Q: What does transition-state theory on r2SCAN+rVV10 (no better than guessing on published processes) give for the initial uptake of HfCl4 after the inhibitor trimethoxy(phenyl)silane (100 Pa; a layer with a one-molecule gap in each cell wherever it stays) on bare Cu(111) versus amorphous SiO2 with 4.1 OH per nm² (precursor at 10 Pa) (remark: this method missed its lab check on sticking probabilities; first steps on ideal surfaces, not a film's selectivity; one patch of a glass that a learned potential made; the limits are for a further step that takes 1 s or no time; the slab has a lower form; this approach missed its lab check on selectivity)?
A: The lower limit of log10 of the uptake rate on Cu(111) over that on SiO2 (150 °C) is -3.0, the lower limit of log10 of the uptake rate on Cu(111) over that on SiO2 (250 °C) is -5.5, the lower limit of log10 of the uptake rate on Cu(111) over that on SiO2 (350 °C) is -7.1, the upper limit of log10 of the uptake rate on Cu(111) over that on SiO2 (150 °C) is 0.0, the upper limit of log10 of the uptake rate on Cu(111) over that on SiO2 (250 °C) is 0.0 and the upper limit of log10 of the uptake rate on Cu(111) over that on SiO2 (350 °C) is 0.0.